crystal	symmetry	system	theory	remark	result
CdO<sub>6</sub>Rb<sub>2</sub>Se<sub>2</sub>	R-3m, No. 166	N substitutional on O	r2SCAN with HSE06 band edges	-	(0/+) charge transition level above the VBM 0.98 eV; donor ionization energy (0/+) 4.46 eV; acceptor ionization energy (-/0) 2.35 eV; (-/0) charge transition level below the CBM 3.10 eV
Ca<sub>3</sub>Zn<sub>8</sub>	Immm, No. 71	(100) slab, top layer Ca<sub>3</sub>Zn<sub>8</sub>, then Ca<sub>3</sub>Zn<sub>8</sub>	r2SCAN meta-GGA	-	average surface stress (f<sub>xx</sub> + f<sub>yy</sub>)/2 (positive in tension) 0.3 N/m
magnesium chromate (MgCrO<sub>4</sub>)	Cmcm, No. 63	Li substitutional on Mg	r2SCAN with HSE06 band edges	further charges may be stable	no. of unpaired e⁻ (charge 0) 1; no. of unpaired e⁻ (charge -1) 0.00
Ca4Ni3C5	C2/m	dilute Si solute	r2SCAN meta-GGA	it replaces C; with a chemical potential of -0.49 eV for the replaced atom	E<sub>sol</sub> relative to the pure solute element 0.34 eV
AgGaMg<sub>2</sub>Te<sub>4</sub>	I-42m, No. 121	antisite Mg on the Ga sublattice, at the chemical potential limit most favorable to the defect	r2SCAN+rVV10 with HSE06 band edges	-	formation energy for E<sub>F</sub> in the middle of the band gap 0.16 eV
yttrium oxyfluoride (YOF)	Pnma, No. 62	antisite O on the F sublattice	r2SCAN with HSE06 band edges	-	no. of unpaired e⁻ (charge 0) 1; no. of unpaired e⁻ (charge -1) 0.00
RuIn3	P42/mnm	(100) surface, ending in 2 In over RuIn2, from the bulk band edges	HSE06 hybrid DFT	-	ionization potential (IP) 4.50 eV
B<sub>2</sub>NiPt<sub>3</sub>	C2/m, No. 12	(010) slab, top layer B2NiPt3, then B2NiPt3	r2SCAN meta-GGA	-	work function φ 5.20 eV
AgAlP2S6	Fdd2	interstitial H	r2SCAN with HSE06 band edges	-	(-/+) charge transition level above the VBM 1.70 eV; (-/+) charge transition level below the CBM 1.47 eV
niobium trisulfide-I	-	(10-2) slab, top layer S, then a half-occupied layer of S and S, from the bulk band edges	HSE06 hybrid DFT	-	electron affinity χ 4.20 eV
BaVO3	Pm-3m	-	r2SCAN meta-GGA	-	μ<sub>0M</sub> 0.19 T; electron spin polarisation at ε<sub>F</sub> 100 %
C<sub>3</sub>Er<sub>2</sub>Mo<sub>2</sub>	C2/m, No. 12	(100) slab, top layer a half-occupied layer of C, then Er	r2SCAN meta-GGA	-	work function φ 4.44 eV
Sc<sub>0.5</sub>Ga<sub>0.5</sub>TaO<sub>4</sub>	P2/c, No. 13	disordered solid solution	r2SCAN meta-GGA	-	E<sub>form</sub> -3.08 eV/atom
AsCuSr	P6<sub>3</sub>/mmc, No. 194	-	r2SCAN meta-GGA	-	d<sub>NN</sub>(Cu–As) 2.45 Å; d<sub>NN</sub>(Sr–Cu) 3.26 Å
B11 AgZr	P4/nmm, No. 129	(100) slab, top layer AgZr, then AgZr	r2SCAN meta-GGA	-	surface energy 1.76 J/m2
W<sub>0.048</sub>Pt<sub>0.952</sub>Se<sub>2</sub>	P-3m1, No. 164	disordered solid solution	r2SCAN+rVV10	-	volume 21.4 Å^3/atom